Calculations on monoclinic PdGa6Al in #12 with r2SCAN yield an electrons per atom (filled shells, Pd 4d) of 9.2, a band centre from the Fermi level (filled shells, Pd 4d) of -4.24 eV, an electrons per atom (filled shells, Ga 4s) of 1.1, a band centre from the Fermi level (filled shells, Ga 4s) of -6.29 eV, an electrons per atom (filled shells, Ga 4p) of 2.0 and a band centre from the Fermi level (filled shells, Ga 4p) of -3.88 eV.

Calculations on orthorhombic Sr3Cu3Zn in #63 with r2SCAN yield an absorption of a small sphere in water (400 to 700 nm) of 36 μm²/μm³ and an absorption of a small sphere in water (700 to 1350 nm) of 4.5 μm²/μm³.